DFT results

We ran HSE06 on Np2AsP in P4/mmm (remark: doubtful: it includes the strain energy of another functional's geometry) and found that its enthalpy of mixing ΔH_mix from the Pm-3m end members NpAs and NpP is 13.96 meV atom⁻¹.

When Np4AsP3 in Im-3m is calculated with LDA+SOC (remark: doubtful: it includes the strain energy of another functional's geometry), the enthalpy of mixing ΔH_mix from the Pm-3m end members NpAs and NpP is 14.01 meV atom⁻¹.

We ran LDA (VWN) on Np4As3P in Im-3m (remark: doubtful: it includes the strain energy of another functional's geometry) and found that its enthalpy of mixing ΔH_mix from the Pm-3m end members NpAs and NpP is 11.94 meV atom⁻¹.